tetragonal AgCl5FTe (space group I4mm) by hybrid DFT (HSE06) (remark: doubtful: it includes the strain energy of another functional's geometry) => enthalpy of mixing ΔH_mix from the Fm-3m end members AgTeF6 and AgTeCl6 1.638 meV per atom
monoclinic Mo3Te8Ti (space group Cm), neutral Te vacancy (V_{Te}) (site 2 of 4), 24-atom supercell, elemental reference states by r2SCAN+rVV10 => formation energy 3.21 eV
indium antimonide-IV (space group Cmcm) by DFT (r2SCAN) => electronic density of states near the Fermi level (within about 0.4 eV) 0.309 states/eV per atom
monoclinic AsSe2 (space group C2/m), free-standing 2D crystal, 1-layer by HSE12s => theoretical smallest direct gap 2.190 eV
hexagonal AuSiSr (space group P-6m2), Ga atom occupying a Si lattice site (Ga_{Si}), 1 in every 8 substituted by TM (remark: doubtful: it includes the strain energy of another functional's geometry) => ΔE_sub 0.15 eV
orthorhombic AlN2Y (space group Pna2_1) by v2-sregTM => theoretical max. energy gap near EF 2.463 eV, theoretical HOMO-LUMO energy gap ΔEHL 2.463 eV
orthorhombic Pt2Ru3W3 (space group Pmmm) by DFT (r2SCAN) => electronic density of states near the Fermi level (within about 0.4 eV) 0.593 states/eV per atom
MgGa2SnAs4 (space group I-42m), Al substituting for Ga, 1 in 8 by vdW-DF-cx (remark: doubtful: it includes the strain energy of another functional's geometry) => ΔE_sub -0.34 eV